At the DFT-r2SCAN level, Mg2ZnMoO6 in R3 shows an electron density of states mass of 5.7 m_e, an effective density of conduction states at 300 K of 3.4e+20 per cm³, a distance to the next conduction band of 0.26 eV, a hole mass of 1.9 m_e, a hole density of states mass of 3.6 m_e and an effective density of valence states at 300 K of 1.7e+20 per cm³. At the r2SCAN+rVV10 level, C20H14N4O4 in P-1 shows an electron density of states mass of 4.2 m_e, an effective density of conduction states at 300 K of 2.1e+20 per cm³, a distance to the next conduction band of 0.16 eV, a hole mass of 2.3 m_e, a hole density of states mass of 7.1 m_e and an effective density of valence states at 300 K of 4.8e+20 per cm³. According to DFT-r2SCAN, Ba2Zr3O8 in C2/m has an electron density of states mass of 2.2 m_e, an effective density of conduction states at 300 K of 8.4e+19 per cm³, a distance to the next conduction band of 0.12 eV, a hole mass of 3.5 m_e, a hole density of states mass of 8.2 m_e and an effective density of valence states at 300 K of 5.9e+20 per cm³. According to r2SCAN+rVV10, WMoTe2Se2 in P3m1 has an electron density of states mass of 2.0 m_e, an effective density of conduction states at 300 K of 7.3e+19 per cm³, a distance to the next conduction band of 0.25 eV, a hole mass of 1.2 m_e, a hole density of states mass of 1.6 m_e and an effective density of valence states at 300 K of 5.1e+19 per cm³. According to r2SCAN+rVV10, RbCeTeCl2 in Cmcm has an electron density of states mass of 1.5 m_e, an effective density of conduction states at 300 K of 4.5e+19 per cm³, a distance to the next conduction band of its spin of 0.60 eV, a hole density of states mass of 26 m_e, an effective density of valence states at 300 K of 3.3e+21 per cm³ and a distance to the next valence band of its spin of 1.16 eV. According to r2SCAN+rVV10, C12H9ClMnN8 in P-1 has an electron density of states mass of 7.4 m_e, an effective density of conduction states at 300 K of 5e+20 per cm³, a distance to the next conduction band of its spin of 0.00 eV, a hole density of states mass of 16 m_e, an effective density of valence states at 300 K of 1.6e+21 per cm³ and a distance to the next valence band of its spin of 0.00 eV. At the DFT-r2SCAN level, TaSbO4 in Cmc21 shows an electron density of states mass of 1.8 m_e, an effective density of conduction states at 300 K of 5.9e+19 per cm³, a distance to the next conduction band of 0.14 eV, a hole mass of 1.9 m_e, a hole density of states mass of 5.4 m_e and an effective density of valence states at 300 K of 3.1e+20 per cm³. According to DFT-r2SCAN, CuV3(PO4)6 in R3 has an electron density of states mass of 16 m_e, an effective density of conduction states at 300 K of 1.7e+21 per cm³, a distance to the next conduction band of its spin of 0.00 eV, a hole mass of 18 m_e, a hole density of states mass of 16 m_e and an effective density of valence states at 300 K of 1.6e+21 per cm³.